K7Te8 (potassium telluride) (space group No. 10) / r2SCAN / net magnetization 0.00 Bohr magnetons per atom